First-principles data

r2SCAN run on non-polar Pbcn phase of HfO2 with 6.25% of the cations replaced by Sc and 6.25% by V, fully relaxed, single Hf28Sc2V2O64 SQS (remark: not checked against measurements) finished: shortest cell edge in the pseudocubic setting = 4.877 Å, intermediate pseudocubic lattice constant = 5.188 Å, longest cell edge in the pseudocubic setting = 5.725 Å
HSE06 run on lanthanum and tungsten co-doped ZrO2, monoclinic P21/c polymorph, 12.5% and 6.25% of cation sites respectively, fully relaxed, single Zr26La4W2O64 SQS (remark: not checked against measurements; the monoclinic phase is strongly distorted) finished: shortest cell edge in the pseudocubic setting = 5.174 Å, intermediate pseudocubic lattice constant = 5.229 Å, longest cell edge in the pseudocubic setting = 5.493 Å
r2SCAN+rVV10 run on ZrO2:La,Sc (P21/c monoclinic), La on 3.12% and Sc on 3.12% of cation sites, compensating vacancies on 1.56% of O sites, fully relaxed, single Zr30LaScO63 SQS (remark: not checked against measurements) finished: shortest cell edge in the pseudocubic setting = 5.138 Å, intermediate pseudocubic lattice constant = 5.242 Å, longest cell edge in the pseudocubic setting = 5.301 Å
LDA run on antipolar orthorhombic (Pbca) Hf0.75Zr0.25O2 with Ba on 3.12% of the cation sites and compensating vacancies on 1.56% of the O sites, stress-free, one quasi-random Hf23Zr8BaO63 cell (remark: not checked against measurements) finished: shortest cell edge in the pseudocubic setting = 4.960 Å, intermediate pseudocubic lattice constant = 5.039 Å, longest cell edge in the pseudocubic setting = 5.207 Å
HSE06 run on La,F-codoped t-Hf0.5Zr0.5O2 (P42/nmc) with 12.5% La on the cation sublattice and 6.25% F on the anion sublattice, fully relaxed, single Hf14Zr14La4O60F4 SQS (remark: not checked against measurements; the tetragonal cell is distorted, and is tetragonal only on average) finished: shortest cell edge in the pseudocubic setting = 5.203 Å, intermediate pseudocubic lattice constant = 5.213 Å, longest cell edge in the pseudocubic setting = 5.236 Å
r2SCAN run on HfO2:Nd (Pca2₁, 6.25% cation-site substitution, 1.56% of O sites vacant for charge balance), Hf30Nd2O63 SQS supercell, one configuration, matched to the polar phase's (111) plane at 0% biaxial strain, own lowest-energy orientation (remark: not checked against measurements) finished: shortest cell edge in the pseudocubic setting = 5.057 Å, intermediate pseudocubic lattice constant = 5.104 Å, longest cell edge in the pseudocubic setting = 5.270 Å
PBEsol run on t-phase Hf0.25Zr0.75O2 (P42/nmc) with 6.25% Al (cation-site basis) and 1.56% compensating O vacancies (O-site basis), fully relaxed, single Zr23Hf7Al2O63 SQS (remark: not checked against measurements) finished: shortest cell edge in the pseudocubic setting = 5.048 Å, intermediate pseudocubic lattice constant = 5.048 Å, longest cell edge in the pseudocubic setting = 5.169 Å
PBEsol run on polar orthorhombic (Pca21) Hf0.5Zr0.5O2 with Zn on 3.12% of the cation sites and compensating vacancies on 1.56% of the O sites, clamped to the polar phase's (111) plane at 0% biaxial strain, in its own lowest orientation, one quasi-random Zr16Hf15ZnO63 cell (remark: not checked against measurements) finished: shortest cell edge in the pseudocubic setting = 5.038 Å, intermediate pseudocubic lattice constant = 5.066 Å, longest cell edge in the pseudocubic setting = 5.241 Å
LDA run on tetragonal (P42/nmc) Hf0.5Zr0.5O2 with Ca on 3.12% of the cation sites and Ta on 6.25% of the cation sites, stress-free, one quasi-random Zr15Hf14Ta2CaO64 cell (remark: not checked against measurements; the tetragonal cell is distorted, and is tetragonal only on average) finished: shortest cell edge in the pseudocubic setting = 5.039 Å, intermediate pseudocubic lattice constant = 5.049 Å, longest cell edge in the pseudocubic setting = 5.096 Å
HSE06 run on Hf0.5Zr0.5O2:La,Gd (P21/c monoclinic), La on 6.25% and Gd on 6.25% of cation sites, compensating vacancies on 3.12% of O sites, fully relaxed, single Hf14Zr14La2Gd2O62 SQS (remark: not checked against measurements) finished: shortest cell edge in the pseudocubic setting = 5.186 Å, intermediate pseudocubic lattice constant = 5.237 Å, longest cell edge in the pseudocubic setting = 5.344 Å
PBEsol run on tetragonal (P42/nmc) Hf0.5Zr0.5O2 with Mg on 6.25% of the cation sites and compensating vacancies on 3.12% of the O sites, clamped to the polar phase's (111) plane at -2% biaxial strain, in its own lowest orientation, one quasi-random Hf15Zr15Mg2O62 cell (remark: not checked against measurements; the tetragonal cell is distorted, and is tetragonal only on average) finished: shortest cell edge in the pseudocubic setting = 5.063 Å, intermediate pseudocubic lattice constant = 5.084 Å, longest cell edge in the pseudocubic setting = 5.150 Å
PBEsol run on P21/c monoclinic phase of ZrO2 with Tm dopants at 6.25% of cation sites and charge-neutralizing O vacancies at 1.56% of sites, fully relaxed, single Zr30Tm2O63 SQS (remark: not checked against measurements) finished: shortest cell edge in the pseudocubic setting = 5.146 Å, intermediate pseudocubic lattice constant = 5.221 Å, longest cell edge in the pseudocubic setting = 5.307 Å
r2SCAN run on P21/c monoclinic phase of HfO2 with Tb dopants at 18.8% of cation sites and charge-neutralizing O vacancies at 4.69% of sites, fully relaxed, single Hf26Tb6O61 SQS (remark: not checked against measurements) finished: shortest cell edge in the pseudocubic setting = 5.197 Å, intermediate pseudocubic lattice constant = 5.216 Å, longest cell edge in the pseudocubic setting = 5.341 Å
r2SCAN+rVV10 run on Al,P co-doped antipolar orthorhombic Pbca HfO2 with 6.25% Al and 6.25% P on the cation sites, fully relaxed, single Hf28Al2P2O64 SQS (remark: not checked against measurements) finished: shortest cell edge in the pseudocubic setting = 4.998 Å, intermediate pseudocubic lattice constant = 5.056 Å, longest cell edge in the pseudocubic setting = 5.152 Å
r2SCAN run on vacancy-compensated Sr-doped Hf0.25Zr0.75O2 in the antipolar Pbca structure, 3.12% Sr on cation sites, 1.56% V_O on O sites, fully relaxed, single Zr24Hf7SrO63 SQS (remark: not checked against measurements) finished: shortest cell edge in the pseudocubic setting = 5.043 Å, intermediate pseudocubic lattice constant = 5.117 Å, longest cell edge in the pseudocubic setting = 5.274 Å
LDA run on monoclinic (P21/c) HfO2 with C on 1.56% of the anion sites and compensating vacancies on 1.56% of the O sites, stress-free, Hf32CO62 cell (remark: not checked against measurements) finished: shortest cell edge in the pseudocubic setting = 5.059 Å, intermediate pseudocubic lattice constant = 5.140 Å, longest cell edge in the pseudocubic setting = 5.232 Å